Computed values

At the DFT-PBEsol level, (Be_Ca)_4 in wurtzite CaO, 16-f.u. cell (single quasi-random supercell, zero stress) (remark: not checked against measurements; the wurtzite cell is probably only metastable; the wurtzite cell's phonons weren't tested) shows an energy difference from the rocksalt polymorph of 86.6 meV per formula unit.